According to HSE06 + spin-orbit coupling, holes in KSb2 (C2/m) has a Seebeck coefficient at 300 K (doping 1e+18 per cm³) of 600 μV/K, a Seebeck coefficient at 300 K (doping 1e+19 per cm³) of 403 μV/K, a Seebeck coefficient at 300 K (doping 1e+20 per cm³) of 209 μV/K and a Seebeck coefficient at 300 K (doping 1e+21 per cm³) of 42 μV/K.
According to r2SCAN + spin-orbit coupling, holes in O4Y2Zn (C2/m) has a Seebeck coefficient at 300 K (doping 1e+18 per cm³) of 600 μV/K, a Seebeck coefficient at 300 K (doping 1e+19 per cm³) of 402 μV/K, a Seebeck coefficient at 300 K (doping 1e+20 per cm³) of 210 μV/K and a Seebeck coefficient at 300 K (doping 1e+21 per cm³) of 58 μV/K.